First-principles data

We ran r2SCAN+D3(BJ) on V_{Se}^{×} (site 1 of 3) in trigonal ordered W0.5Mo0.5Se1.5Te0.5 (P3m1) (supercell of 24 atoms) and found that its avg. 1NN radial relaxation around the defect (+ outward, − inward) is -0.073 Å and its maximum host-atom displacement Δr_max is 0.087 Å.

We ran PBE on trigonal GeSSe (P3m1) (remark: doubtful: the gap is so narrow that the bands may be crossed or inverted) and found that its computed band gap is 0.07 eV.

When V_{Mo}^{×} (next to 6 Mo and 2 Ta) in rhombohedral TaMo (R-3m) (supercell of 32 atoms) is calculated with rev-vdW-DF2, the density of electronic states g(E) within roughly 0.4 eV on either side of the Fermi level is 0.846 states/eV per atom.

When orthorhombic HfPtGe2 (Pmn2_1) is calculated with optB86b-vdW, the density of electronic states g(E) within roughly 0.2 eV on either side of the Fermi level is 0.367 states/eV per atom.

When trigonal WNbSeSTe2 (P3m1) is calculated with rVV10 (remark: doubtful: the average over energy may be far from the value at the Fermi level itself, and can even change the other way), the density of electronic states g(E) within roughly 0.4 eV on either side of the Fermi level is 0.457 states/eV per atom.

When Al_{Zn} (site 3 of 3) in monoclinic ordered Mg0.4Zn0.6O (Cm) (1-in-9 replacement) is calculated with r2SCAN, the cell parameter a is 5.592 Å, the b-axis length is 3.228 Å, the lattice parameter c is 13.24 Å, the average distance from the dopant site to its 4 nearest neighbors is 1.794 Å and the ΔV/V (per-atom volumes) is -0.020 %.

When the (0 1 0) surface plane of FeB-type zirconium monosilicide (5.7 Å slab) is calculated with LDA (remark: doubtful: it includes the strain energy of another functional's geometry), the surface energy γ is 2.10 J/m^2.

When Ni_{Co} in rhombohedral CoCuSi4 (R-3m) (1-in-4 replacement) is calculated with PBEsol, the substitutional energy is 0.54 eV.

We ran r2SCAN on the (0001) surface plane of rhombohedral Pt2Bi3Sb (R-3) (4.0 Å slab) and found that its workfunction is 3.92 eV.

We ran r2SCAN on V_{N}^{×} (next to 2 Hf, 2 Nb and 2 Zr) in monoclinic Hf2Zr3NbN6 (P2/m) (supercell of 24 atoms) and found that its density of electronic states g(E) within roughly 0.4 eV on either side of the Fermi level is 0.310 states/eV per atom.

We ran PBEsol+D3(BJ) on a sheet of monoclinic Cd2HgCl6 (C2/m) (number of layers: 1) and found that its electron affinity (EA) is 4.79 eV.

When ZnSO4 (I-4) is calculated with SevenNet-l3i5 (machine-learned potential), the ΔHf is -1.43 eV atom⁻¹. In experiments on ZnSO4 (phase not stated), the formation enthalpy is -982.8 kJ/mol (298 K, anhydrous).

We ran LDA on Hg_{K} in cubic Rb2KAlF6 (Fm-3m) (1-in-4 replacement) and found that its total magnetization of the cell is 1 μ_B and its maximum atom-resolved spin moment is 0.481 μ_B.

We ran HSEsol on a sheet of ordered CrOBr0.5Cl0.5 and found that its net magnetization is 1.00 Bohr magnetons per atom.

When V_{Sc}^{×} in trigonal Sc3AlIn2N6 (P31m) (36-atom simulation cell, with respect to the elemental phases) is calculated with RPBE (remark: doubtful: it includes the strain energy of another functional's geometry), the defect formation enthalpy ΔHf is 9.38 eV.

When hexagonal Nb2MoN3 (P-6m2) is calculated with PBE (remark: doubtful), the density of electronic states g(E) within roughly 0.4 eV on either side of the Fermi level is 0.315 states/eV per atom.

We ran TPSS on B_{N} (site 2 of 2) in β-niobium subnitride (with 16.7% boron) and found that its density of electronic states g(E) within roughly 0.4 eV on either side of the Fermi level is 0.394 states/eV per atom.

When the (1 1 0) surface plane of zinc-blende cadmium monoxide (7.2 Å slab) is calculated with rSCAN, the E_vac − E_VBM is 5.93 eV.

We ran revPBE on As substituting for Se in Sn2S3Se (Imm2) (1 in 4) (remark: doubtful: it includes the strain energy of another functional's geometry) and found that its substitutional energy is 1.46 eV.

When orthorhombic PtNiAl2 (Pmn2_1) is calculated with PBE, the ΔHf is -0.75 eV atom⁻¹.

We ran PBEsol on ThAgPO (P4/nmm) and found that its density of electronic states g(E) within roughly 0.2 eV on either side of the Fermi level is 0.027 states/eV per atom.

We ran LDA on O_{C} in trigonal TiMo3C2N2 (P-3m1) (with 25% oxygen) and found that its density of electronic states g(E) within roughly 0.4 eV on either side of the Fermi level is 0.415 states/eV per atom.

We ran HSE06@PBE on the (1 1 0) surface plane of beta-trilithium antimonide (9.2 Å slab) and found that its E_vac − E_VBM is 4.03 eV. In the lab, Li3Sb (α, Na3As type, P63/mmc) shows an ionisation energy of 3.9 eV (photoemissive threshold).

We ran HSE06@PBE on Cd_{Tl} in rhombohedral thallous hexafluorophosphate (R-3m) (at a (0001) biaxial strain of -1% (ordered structure's axes), site fraction 1/4) and found that its computed energy gap between occupied and unoccupied states is 1.638 eV, its total magnetization of the cell is 1 μ_B and its maximum atom-resolved spin moment is 0.334 μ_B.

When Sn_{Ge} (site 1 of 2) in monoclinic ordered Ge0.3Si0.7 (C2) (1-in-9 replacement) is calculated with PBE, the cell parameter a is 12.46 Å, the b-axis length is 5.573 Å, the lattice parameter c is 8.811 Å, the average distance from the dopant site to its 4 nearest neighbors is 2.569 Å and the ΔV/V (per-atom volumes) is 1.628 %.

When the (1 1 0) surface plane of cubic boron nitride (6.4 Å slab) is calculated with PBEsol, the electron affinity (EA) is 4.44 eV. When BN (cubic, F-43m) is measured, the electron affinity is -0.3 eV.

When the (1 0 0) surface plane of tetragonal Al3As2Bi (I-4m2) (10.4 Å slab) is calculated with LAK (remark: doubtful: it includes the strain energy of another functional's geometry), the surface energy γ is 0.66 J/m^2.

When the (100) surface of GeSiN2O (P21) (19.2 Å film) is calculated with PBEsol, the E_vac − E_VBM is 6.85 eV.

When the (0 1 0) surface plane of monoclinic Zr4CN3 (C2/m) (4.9 Å slab) is calculated with r2SCAN, the workfunction is 2.92 eV.

We ran PET-OMAD-S (machine-learned potential) on V_{Ge}^{×} (site 1 of 4) in monoclinic ordered Sn0.2Ge0.8S0.2Te0.8 (Cm) (30-atom simulation cell, with respect to the elemental phases) and found that its defect formation enthalpy ΔHf is 0.36 eV.

When Br_{Se} (site 1 of 3) in trigonal ordered MoSe1.5Te0.5 (P3m1) (-3% biaxial strain in the (0001) plane, 1/12 doping) is calculated with PET-MAD-S 1.6+D3(BJ) (machine-learned potential), the substitutional energy is 0.60 eV.

When orthorhombic ordered Ga0.25Al0.75Sb0.25As0.75 (Amm2) is calculated with HSE06 (remark: doubtful: it includes the strain energy of another functional's geometry), the ΔH_mix relative to GaAl3As4 (Amm2) and GaAl3Sb4 (Amm2) is 40.21 meV/atom.